DFT results

Within HSE06 on r2SCAN geometries, an O atom (bonded to 1 In, 1 Ga and 1 Zn at 1.83 to 2.14 Å) in low-density amorphous InGaZnO4 (5.53 g/cm³) (melt-quench model no. 8, without defects) (remark: such values missed their lab check; a learned potential made the glass) is found to have a quadrupole coupling C_Q of ¹⁷O of 5.51 MHz.
The reaction Mo(CO)6 → Mo(CO)5* + CO at a full inhibitor layer of hexanethiol (bound by HexSH + OH* → C6H13S* + H2O; 4.5 per nm²), less one molecule per cell, on a-Al2O3 with an OH site density of 7.2 sites/nm² (supercell area of 1.11 nm²) was studied in optB88-vdW//r2SCAN+rVV10 (remark: not checked against measurements; from a constrained structure, not a true saddle; one patch of a glass that a learned potential made; the slab has a lower form), where its transition-state energy (relative to the separated reactants) equals 1.98 eV and its activation barrier (from the adsorbed state) equals 2.71 eV.
The reaction Ge2H6(g) → GeH3* + GeH3* (dissociative adsorption; GeH3 goes to the Si atom and GeH3 to the C atom) at the two atoms of one dimer (bare Si and bare C) on otherwise H-covered Si(001)-2×1 (2.36 nm² cell) was studied in r2SCAN+rVV10 (remark: this method missed its lab check on barriers; other bonds change too; the product isn't quite the equation's), where its reverse barrier equals 1.14 eV.
The reaction H(g) → H(surface) on H-adsorbed TiN(100) (θ = 2.8 H/nm², initially adsorbate-free surface) (cell area 0.71 nm²) was studied in RPBE//r2SCAN+rVV10 (remark: not checked against measurements), where its mean reaction energy (from zero up to this coverage) equals -1.90 eV.
Within PBEsol, Ag on Ir's site at the 1/2⟨110⟩ edge dislocation in Ir in Fm-3m (Burgers vector 1/2⟨110⟩, line along ⟨112⟩, glide plane (111), one defect per 9.4 Å of line) (remark: the same calculation in r2SCAN missed its lab check in other metals) is found to have a binding energy to the dislocation (positive if they attract) of 0.88 eV.
Within RPBE//rev-vdW-DF2, CH2NH(ads) → CH2N(ads) + H(ads) on the Ru(10-11) surface is found to have an activation barrier from the adsorbed reactant of 1.17 eV and an energy of the transition state relative to the gas-phase reactant of -0.29 eV.
the NiBr + O channel of gas-phase NiOBr dissociation was studied in CCSD(T)//ωB97X-D3(BJ) (remark: not checked against measurements), where its bond dissociation energy at 0 K equals 3.45 eV.
polar orthorhombic (space group No. 29) HfO2 co-substituted with Y (6.25% of cation sites) and Si (3.12% of cation sites) plus compensating O-site vacancies (1.56% of O sites) (no applied stress, random alloy modelled by one Hf29Y2SiO63 SQS, single-domain, axis convention: 1 the longest axis, 3 parallel to P on the fluorite-referenced branch) was studied in PBEsol (remark: not checked against measurements), where its elastic constant C44 equals 75 GPa, its elastic constant C55 equals 72 GPa and its elastic constant C66 equals 110 GPa.